a free-standing (100) film of 8 cation layers cut from tetragonal (P42/nmc) ZrO2, indexed on a 3.6 × 3.6 × 5.2 Å cell, with 3 HF taken up on each face per 37 Å² cell by r2SCAN+rVV10 (remark: not checked against measurements; it may have no barrier to the lower form; only metastable) => ΔE above the lowest-energy configuration found for the same film 35 meV per cation